{"compound": "C9H8Cl2O", "space_group": "P2_1/c, no. 14", "method": "r2SCAN+rVV10 shifted to the HSE06 gap", "principal index of refraction at λ = 589 nm with vibration direction 33° from c": 1.64, "refractive index along the b axis at 589 nm": 1.82, "principal refractive index at 589 nm (28° from a)": 2.01}
{"compound": "Ta2BSb", "space_group": "P63/mmc", "system": "121Sb Mössbauer spectrum", "method": "r2SCAN", "Sb isomer shift relative to InSb [mm/s]": 1.27, "Sb quadrupole coupling constant [mm/s]": 4.78, "electric field gradient (EFG) Vzz at antimony nuclei [×10²¹ V/m²]": -10.9, "Sb quadrupolar asymmetry parameter ηQ": 0.00}